crystal	space group	theory	result
H1 Po2 Ta1	No. 160	r2SCAN+rVV10	V$_{zz}$(Ta) -9.95 ×10²¹ V/m²; EFG asymmetry parameter η at the Ta site 0.00; Ta quadrupolar coupling magnitude 763 MHz; position of the highest-frequency peak in the tantalum NQR spectrum 163 MHz; V$_{zz}$(H) -0.43 ×10²¹ V/m²; EFG asymmetry parameter η at the H site 0.00
As3 Ca2 Ge1 Rh4	No. 115	r2SCAN	V$_{zz}$(Ca) 0.69 ×10²¹ V/m²; EFG asymmetry parameter η at the Ca site 0.84; Ca quadrupolar coupling magnitude 0.684 MHz; position of the highest-frequency peak in the calcium NQR spectrum 0.135 MHz; V$_{zz}$(Ge) -10.3 ×10²¹ V/m²; EFG asymmetry parameter η at the Ge site 0.00
Ca1 Cd3 I8	No. 166	r2SCAN+rVV10	V$_{zz}$(Ca) 0.095 ×10²¹ V/m²; EFG asymmetry parameter η at the Ca site 0.00; Ca quadrupolar coupling magnitude 0.094 MHz; position of the highest-frequency peak in the calcium NQR spectrum 0.020 MHz; V$_{zz}$(Cd) -0.63 ×10²¹ V/m²; EFG asymmetry parameter η at the Cd site 0.04
Ba1 Ca1 S4 Si1	No. 11	r2SCAN+rVV10	V$_{zz}$(Ba) -5.13 ×10²¹ V/m²; EFG asymmetry parameter η at the Ba site 0.97; Ba quadrupolar coupling magnitude 29.3 MHz; position of the highest-frequency peak in the barium NQR spectrum 16.8 MHz; V$_{zz}$(Ca) 1.83 ×10²¹ V/m²; EFG asymmetry parameter η at the Ca site 0.70
Ca1 In1 Mg1 Pt1	No. 36	r2SCAN	V$_{zz}$(Ca) 3.17 ×10²¹ V/m²; EFG asymmetry parameter η at the Ca site 0.87; Ca quadrupolar coupling magnitude 3.13 MHz; position of the highest-frequency peak in the calcium NQR spectrum 0.615 MHz; V$_{zz}$(Mg) 1.00 ×10²¹ V/m²; EFG asymmetry parameter η at the Mg site 0.67
Au5 Cu4 Mn1	No. 123	r2SCAN	V$_{zz}$(Mn) 0.22 ×10²¹ V/m²; EFG asymmetry parameter η at the Mn site 0.00; Mn quadrupolar coupling magnitude 1.78 MHz; position of the highest-frequency peak in the manganese NQR spectrum 0.535 MHz
In1 Mo6 S4 Se4	No. 1	r2SCAN	V$_{zz}$(In) -10.2 ×10²¹ V/m²; EFG asymmetry parameter η at the In site 0.15; In quadrupolar coupling magnitude 190 MHz; position of the highest-frequency peak in the indium NQR spectrum 31.6 MHz
Na1 O2 Ti1	No. 12	r2SCAN+U	V$_{zz}$(Na) -0.86 ×10²¹ V/m²; EFG asymmetry parameter η at the Na site 0.22; Na quadrupolar coupling magnitude 2.16 MHz; position of the highest-frequency peak in the sodium NQR spectrum 1.09 MHz; V$_{zz}$(Ti) -4.29 ×10²¹ V/m²; EFG asymmetry parameter η at the Ti site 0.92